## amorphous In-Ga-Zn-O (In:Ga:Zn = 3:1:1), Zn atom (bonded to 5 O; 2.21 Å from the defect) at an O vacancy (charge +2; the missing O was bonded to 2 In and 2 Zn; nearest metals Zn at 2.2 Å, In at 2.4 Å, In at 2.5 Å, Zn at 2.7 Å and Ga at 3.4 Å)
LAK on r2SCAN geometries results
remark: such values missed their lab check; a learned potential made the glass
quadrupole coupling C_Q of ⁶⁷Zn: 24.9 MHz